DFT results

cubic calcium fluoride, H–F complex (H_{i}–F_{i}), charge 0, atom: F with 1 H at 1.00 Å, 8 F at 2.32 to 2.47 Å and 5 Ca at 2.63 to 2.85 Å, part of the defect by r2SCAN ΔSCF (remark: such values missed their lab check, which had only other elements) => F 1s core-level shift relative to the perfect crystal 1.92 eV, initial-state component of the fluorine 1s XPS chemical shift, referenced to the defect-free host 1.47 eV, final-state term of the F 1s CLS (referenced to the defect-free bulk) 0.45 eV
clean (-111) face of ZrO2 in the monoclinic phase, F atom (in F5W; bonded to W; 2.6 Å above the adsorbate-free surface's top heavy atom; one of 2 alike) of reacted WF6 (split into F5W (on O and Zr) and F (on Zr)), 0.75 nm⁻² coverage by PBEsol ΔSCF on r2SCAN+rVV10 geometries (remark: not checked against measurements; other products may be lower) => ΔBE(F 1s) vs. F bonded to W in WF6(g) -3.59 eV
hydroxyl-terminated α-Al2O3(0001) at a bridging OH coverage of 15.3 nm⁻², F atom (bonded to C; accepting an H bond from O; one of 2 alike) of intact adsorbed CF2, 0.73 nm⁻² coverage by HSE06 ΔSCF on r2SCAN+rVV10 geometries (remark: not checked against measurements) => ΔBE(F 1s) vs. F bonded to C in CF2(g) -4.93 eV
pristine Ir(111), F atom (in F3S; bonded to S; one of 3 alike) of reacted SF6 (split into F3S (on Ir) and 3 × F (on Ir)), 0.98 nm⁻² coverage by r2SCAN ΔSCF on r2SCAN+rVV10 geometries (remark: not checked against measurements; other products may be lower) => F 1s binding energy shift relative to F bonded to S in gas-phase SF6 (work function of the adsorbate-free surface added) -2.76 eV, initial-state F 1s chemical shift referenced to S-bonded F in the free SF6 molecule, after adding the surface's pre-adsorption work function 0.82 eV, final-state contribution to the F 1s core-level shift relative to F bonded to S in gas-phase SF6, with the work function of the adsorbate-free surface added -3.58 eV
a-Si3N4 surface at coverages of 4.3 nm⁻² for NH2 and 4.3 nm⁻² for NH, F atom (bonded to Hf; accepting an H bond from N; F-Hf 1.98 Å; one of 3 alike) of intact adsorbed HfF4, 0.86 nm⁻² coverage by HSE06 ΔSCF on r2SCAN+rVV10 geometries (remark: not checked against measurements; one small patch, and a learned potential made the glass; the surface is metastable, as it has a lower form) => ΔBE(F 1s) vs. F bonded to Hf in HfF4(g) -4.28 eV
Si(100)-(2×1) with every dimer capped by one OH and one H, the OH groups aligned on one side of the row, F atom (in C2HF3O2; bonded to C; one of 3 alike) of reacted CF3COOH (inserted into a surface Si-Si bond), 0.85 nm⁻² coverage by HSE06 ΔSCF on r2SCAN+rVV10 geometries (remark: not checked against measurements; other products may be lower) => ΔBE(F 1s) vs. F bonded to C in CF3COOH(g) -2.02 eV
surface of dried amorphous SiO2, with exposed Si atoms under strain and 1.4 free OH per square nanometre, F atom (bonded to Si of the surface; level with the adsorbate-free surface's top heavy atom) of reacted F2 (split into 2 × F (on Si)), 0.69 nm⁻² coverage by HSE06 ΔSCF on r2SCAN+rVV10 geometries (remark: not checked against measurements; one small patch, and a learned potential made the glass; the surface is metastable, as it has a lower form; other products may be lower) => chemical shift ΔEb of the fluorine 1s binding energy relative to fluorine bonded to fluorine in F2 vapour -4.47 eV
bare RuAl(110), F atom (bonded to Al of the surface; one of 2 alike) of reacted ClF3 (split into Cl (on Al and Ru), F (on Al and Ru) and 2 × F (on Al)), coverage 1.00 per nm² by PBEsol ΔSCF on r2SCAN+rVV10 geometries (remark: not checked against measurements; other products may be lower) => F 1s binding energy shift relative to the average over inequivalent F atoms bonded to Cl in gas-phase ClF3, with the adsorbate-free surface's work function added -4.22 eV
clean Ge(100)-p(2×2) with buckled dimers, F atom (bonded to Ge of the surface; F-surface Ge 1.76 Å) of reacted XeF2 (split into Xe (with no bond to the surface) and 2 × F (on Ge)), 0.78 nm⁻² coverage by PBEsol ΔSCF on r2SCAN+rVV10 geometries (remark: not checked against measurements; other products may be lower) => ΔBE(F 1s) vs. F bonded to Xe in XeF2(g) -2.57 eV
TiSi2(001) (Strukturbericht C54, clean surface), F atom (in F4Mo; bonded to Mo; one of 2 alike) of reacted MoF6 (split into F4Mo (on Si and Ti) and 2 × F (on Ti)), 0.64 nm⁻² coverage by r2SCAN ΔSCF on r2SCAN+rVV10 geometries (remark: not checked against measurements; the thin slab distorts; the surface is metastable, as it has a lower form; other products may be lower) => F 1s binding energy shift relative to F bonded to Mo in gas-phase MoF6 (work function of the adsorbate-free surface added) -5.65 eV, initial-state F 1s chemical shift referenced to Mo-bonded F in the free MoF6 molecule, after adding the surface's pre-adsorption work function -2.82 eV, final-state contribution to the F 1s core-level shift relative to F bonded to Mo in gas-phase MoF6, with the work function of the adsorbate-free surface added -2.83 eV
(0001) face of ruthenium with 25% of its hcp hollows filled by oxygen in a 2×2 superstructure, F atom (bonded to C; one of 6 alike) of intact adsorbed hexafluorobutadiene, 0.99 nm⁻² coverage by PBEsol ΔSCF on r2SCAN+rVV10 geometries (remark: not checked against measurements; at best metastable, as a reacted form is lower; a bond of the surface opens) => F 1s BE shift (adsorbate-free surface's work function added, ref. C-bound F in C4F6 gas, 1.31 Å from its non-H neighbor) -4.09 eV
pristine TiN (100) facet, F atom (in C4F6; bonded to C, and to Ti of the surface; one of 2 alike) of reacted octafluorocyclobutane (split into C4F6 (on Ti) and 2 × F (on Ti)), 0.86 nm⁻² coverage by r2SCAN ΔSCF on r2SCAN+rVV10 geometries (remark: not checked against measurements; other products may be lower) => F 1s binding energy shift relative to F bonded to C in gas-phase C4F8 (work function of the adsorbate-free surface added) -3.40 eV, initial-state F 1s chemical shift referenced to C-bonded F in the free C4F8 molecule, after adding the surface's pre-adsorption work function -0.77 eV, final-state contribution to the F 1s core-level shift relative to F bonded to C in gas-phase C4F8, with the work function of the adsorbate-free surface added -2.63 eV